compound, space group, case, method, remark, result
c-indium oxide, -, "Rh atom occupying an In lattice site, most favourable atomic arrangement for each defect charge", hybrid DFT (HSE06), the supercell may bias an open shell's anisotropy; not checked against measurements, "lowest principal value of the elastic dipole tensor for q = +1, EF = E_VBM (positive = expansive) -8.3 eV; middle principal elastic dipole moment at charge +1, Fermi level at VBM (sign convention: positive expands the crystal) -7.2 eV; largest principal elastic dipole component, q = +1, Fermi level referenced to and set at the VBM (positive sign for lattice dilation) -6.0 eV"
"t-Hf0.5Zr0.5O2 (112) slab in vacuum (P42/nmc, 3 cation layers)", -, "indices based on a 3.6 × 3.6 × 5.2 Å unit cell, Hf and Zr ordered on alternate planes, no adsorbates, symmetry fixed", HSE06 on r²SCAN+rVV10 geometries, not checked against measurements; keeps its phase only while its symmetry is held; the k-mesh can miss a band edge, VBM depth below the mean vacuum level of the two faces 6.65 eV; electron affinity referenced to the mean vacuum level of the two surfaces 1.76 eV; calculated E_gap (counting any surface states) 4.89 eV
perovskite SrTiO3 with 1 La for Sr and 1 Na for Sr in 4 formula units, -, "lowest arrangement found, stress-free, space group P1, pseudocubic axes a ≤ b ≤ c, single domain at 0 K and fixed strain", DFT (PBEsol), "the same calculation in r2SCAN+rVV10 missed its lab check; a very soft mode makes the permittivity uncertain along one axis; functionals disagree over twofold along one direction; functionals disagree on how polar it is; the soft mode is very sensitive to the pseudopotentials; the cell is polar, so this may be a frozen ferroelectric's response; omits the quantum motion that keeps real SrTiO3 non-polar", average static dielectric constant 510; static k-value in the a direction 235; total (electronic + ionic) dielectric constant along b 1040; zero-frequency relative permittivity for E ∥ c 251
α-cristobalite SiO2(101) slab with single (Q3) silanols at a coverage of 4.9 nm⁻², -, "Si atom (in C3H9O3Si; bonded to O and 2 C, and to O of the surface) of the adsorbed product of the step O-SiMe3* + O3 → O-SiMe2(OOOMe)* (earlier: SiMe3(NMe2) binds at O-H and loses NMe2 as HNMe2), coverage 0.61 × 10¹⁴ cm⁻²", HSE06 ΔSCF on r²SCAN+rVV10 geometries, "its lab check passed, but had no case like this; the product may have lower forms", Si 2p3/2 XPS binding energy referred to the vacuum level of the surface before adsorption and calibrated to a single measured peak 107.56 eV; Si 2p3/2 BE shift from the substrate signal -1.13 eV
PtAl, P213, -, PBEsol on rescaled r²SCAN geometries, not checked against measurements, bulk Sharvin conductance per unit area in the [110] direction at 300 K 0.203 ×10¹⁵ S/m²
CuSnZr, Pnma, "r²SCAN geometry, b < a < c setting", DFT (r2SCAN), -, "ρλ along the a axis at constant λ 14.4 ×10⁻¹⁶ Ω m²; resistivity–mean free path product for transport along b, constant-λ approximation 27.8 ×10⁻¹⁶ Ω m²; ρ₀λ product along c (constant mean free path approximation) 29.3 ×10⁻¹⁶ Ω m²; ρλ product (constant mean free path, from the direction-averaged conductivity) 21.5 ×10⁻¹⁶ Ω m²"
"initially clean anatase TiO2(101) after substitution of 5.2 O atoms per nm², each by 2 F", -, surface area of 1.16 nm² per cell, r²SCAN+rVV10, from a provisional projection, "F-Ti ICOHP (avg.), added F attached to 2 Ti -3.29 eV; avg. F-Ti bond order from ICOBI, added F on 2 Ti 0.40"
P42/mnm phase of SnO2 in which hafnium substitutes for 2.08% of the tin atoms (5.7×10²⁰ dopants per cm³), -, "periodically doped with neutral impurities, r2SCAN cell parameters from before doping, excluding SOC", DFT (r2SCAN), not checked against measurements, ratio of free-carrier concentration in the host bands to dopant concentration 0.00
the gas-phase dissociation TeH(NCO) → TeH + NCO, -, -, r²SCAN-D4//ωB97X-D3(BJ), not checked against measurements, dissociation energy at 0 K 2.31 eV
amorphous Si3N4 with 4.3 NH2 and 4.3 NH per nm², -, "reaction N-H* + MoO2Br2 → N-MoO2Br* + HBr at a full inhibitor layer of acetylacetone (enol) (bound by Hacac + NH2* → C5H7O2* + NH3; 3.4 per nm²), 1.16 nm² cell", optB88-vdW//r²SCAN+rVV10, not checked against measurements; its edge-sharing tetrahedra may be unusually reactive; one patch of a glass that a learned potential made; other bonds change too; the separated products may be too high; the slab has a lower form, reaction energy from the separated reactants to the separated products 0.89 eV
monoclinic P21/c ZrO2 with 6.25% cation-site Sc doping and 1.56% of O sites vacant for charge compensation, -, "epitaxially strained to the (001) plane of the polar phase at -1% biaxial strain, in its own lowest-energy orientation, single Zr30Sc2O63 SQS", r²SCAN+rVV10, not checked against measurements, "tr(ε^S)/3 (static, relative) 18.8; static ε^S33 in the film frame, long axis along the normal and twofold axis in the plane 16.1; mean optical dielectric constant 4.86; smallest principal static relative permittivity, strain-clamped 15.9; intermediate principal static dielectric constant (strain-clamped) 20.0; largest principal static dielectric constant at fixed strain 20.6"
clean Cu2O(111) surface, -, "ordered monolayer of the sulfonic acid C18H38O3S (R-SO3H → RSO3* + H*, R = octadecyl, H* on a surface anion)", r²SCAN+rVV10 on rev-vdW-DF2 geometries, "this kind of calculation missed its lab check; a non-stoichiometric surface may be more stable; at one density or more, not every molecule is bonded to the surface; at one density or more, protons moved, so the layer isn't quite the equation's product; at one density or more, includes a rearrangement of the surface", packing density with the lower energy per molecule (3.23 vs. 4.84) 3.23 molecules/nm²
a shorted capacitor of polar (Pca21) Hf0.5Zr0.5O2 (001) between Mo(110) electrodes, -, "8 cation planes thick, ordered alloy, bcc Mo strained to fit the film, abrupt single-domain model, polarization counted from cubic fluorite, with 1/6 O added for each outermost cation at its top interface", r²SCAN+rVV10, not checked against measurements, "up-minus-down polarization difference in n-type SBH, averaged over both electrodes 0.10 eV; [E(P↑) − E(P↓)]/A -0.07 J m⁻²; top electrode (TE) bias at which neither polarisation direction is energetically favoured (first-order approximation) 0.06 V"
one Ir atom on free-standing monolayer 1H-TaS2 with one Ta vacancy, -, -, rev-vdW-DF2, not checked against measurements; leaving the opening costs more, "permeation barrier across the sheet, referenced to the lowest-energy site 4.44 eV"
monoclinic (P21/c) Hf0.5Zr0.5O2 with B on 6.25% of the cation sites and compensating vacancies on 1.56% of the O sites, -, "stress-free, one quasi-random Hf15Zr15B2O63 cell", DFT (PBEsol), not checked against measurements, calculated E_gap (counting any defect levels) 3.78 eV
amorphous SiO2 on amorphous InGaZnO4 (model 2), -, "O atom (bonded to 1 Ga at 1.96 Å, 2 Zn at 1.98 to 2.12 Å and 1 In at 2.09 Å; 2.9 Å from the defect's centre; 2.8 Å into the amorphous InGaZnO4 from the interface) at an O vacancy with added 2 F (charge 0; 2.0 Å into the amorphous InGaZnO4 from the interface) in a stack", hybrid DFT (HSE06), one small model of the interface, IAO-derived net atomic charge q(O) in the ground state -1.01 e
antipolar o-ZrO2 (Pbca) with Ce substituted at 3.12% of the cation sites, -, "relaxed lattice parameters and positions (zero stress), one Zr31CeO64 SQS, no configurational averaging", r²SCAN+rVV10, not checked against measurements, energy relative to the polar o-phase (Pca2_1) -12.4 meV per formula unit
surface reaction cyclo[CH(SiH2)CHCHCHCH]* → (C5H5)* + SiH2* over the Si-terminated (110) plane of Mo3Si, -, -, r²SCAN+rVV10//rev-vdW-DF2, the same calculation in rev-vdW-DF2 missed its lab check, "intrinsic activation energy of the surface step, from the adsorbed reactant 0.29 eV"
C2H6(a) → C2H5(a) + H(a) on the Mo(111) facet, -, -, r²SCAN+rVV10//rev-vdW-DF2, not checked against measurements, "surface reaction energy ΔE, each adsorbate in its own cell -0.52 eV"
clean TiN(100), -, "O atom (bonded to C, and to Ti of the surface) of intact adsorbed butanal, coverage 0.86 × 10¹⁴ cm⁻²", r²SCAN+rVV10, -, O–C bond length 1.43 Å; O(adsorbate)-Ti(surface) bond distance 1.83 Å; perpendicular height above the outermost heavy atom of the adsorbate-free substrate 1.9 Å
"fluorinated beta-Ga2O3(010), 11.6 F/nm²", -, "reaction Ga* + 3 F* → Ga vacancy + GaF3(g) at a top Ga atom (originally bonded to 3 F and 2 O), surface area of 1.37 nm² per cell", r²SCAN+rVV10, "not checked against measurements; the surface is metastable, as it has a lower form", E_des(etch product) 4.97 eV
one W atom on free-standing monolayer 1H-WS2 with a vacancy of one W and three of its S neighbours (cut from the upper face), -, -, HSE06+rVV10 on r²SCAN+rVV10 geometries, not checked against measurements; the top is a crossing of two electronic states; assumes that the spin changes freely; leaving the opening costs more, "permeation barrier through the sheet from the upper side, relative to the adsorption site where the atom lands 0.01 eV; Eb(bottom→top) through the sheet, referenced to the landing site 1.02 eV"
alpha-alumina, -, "Li interstitial defect, direction-averaged, q = +1, n_def = 1e20 cm⁻³, carrier-phonon scattering not included", PBEsol (partly with r²SCAN force constants) + T-matrix and Boltzmann transport, the same calculation in r2SCAN missed its lab check on dopants that give free carriers; the defect's scattering is probably a little low, κ_lat at 300 K with defect-induced IFC changes alone (defect mass set to zero) 33.7 W/(m K)
clean Si(001) 2×1, -, "reaction SnH4(g) → SnH3* + H* (dissociative adsorption) at neighbouring atoms of two dimers in one row (bare Ge and bare Ge), A = 2.36 nm² per surface cell", transition-state theory on rev-vdW-DF2//r²SCAN+rVV10, "r2SCAN+rVV10 missed its lab check on barriers; a barrierless path may exist; a state with two lone dangling bonds may have a lower, spin-polarized form", "log₁₀ of the rate of crossing the barrier from the gas, per free site, in s⁻¹, at p = 1 Torr and T = 400 °C 4.0; log₁₀ of the rate of crossing the barrier from the gas, per free site, in s⁻¹, at p = 1 Torr and T = 600 °C 3.7; log₁₀ of the rate of crossing the barrier from the gas, per free site, in s⁻¹, at p = 1 Torr and T = 800 °C 3.5; log₁₀ of the rate of crossing the barrier from the gas, per free site, in s⁻¹, at p = 1 Torr and T = 1000 °C 3.4; log₁₀ of the first-order rate constant for reaction from the adsorbed state, in s⁻¹, at 400 °C 10.5; log₁₀ of the first-order rate constant for reaction from the adsorbed state, in s⁻¹, at 600 °C 10.8"